Q: What does r2SCAN give for a Ga atom (bonded to 4 O; 2.37 Å from the defect) at interstitial H (charge -1; as a hydroxyl; nearest metals Ga at 2.4 Å, Zn at 2.4 Å, Ga at 2.7 Å, Ga at 2.9 Å and Ga at 2.9 Å) in amorphous gallium-zinc oxide (2:1 Ga:Zn) (remark: such values missed their lab check; a learned potential made the glass; metals trap two of the electrons, and in HSE06 such forms are almost never as stable as charge +1; includes a lasting rearrangement of the glass)?
A: The quadrupole coupling C_Q of ⁷¹Ga is 16.6 MHz and the field-gradient asymmetry η is 0.78.